DFT results

With RPBE + defect scattering theory, we obtain for the point defect Fe_Ni in nickel silicide NiSi [Pnma, no. 62] (remark: not checked against measurements) a direction-averaged residual resistivity per atomic percent in the dilute limit of 8.70 μΩ cm per at.%.

Calculations on Ta vacancy in Al3Ta [I4/mmm] (D022 structure) with PBEsol + defect scattering theory (remark: not checked against measurements; only the initial slope, as a whole at.% may add far less; spin-orbit coupling would change it) yield a direction-averaged residual resistivity per atomic percent in the dilute limit of 73.4 μΩ cm per at.%.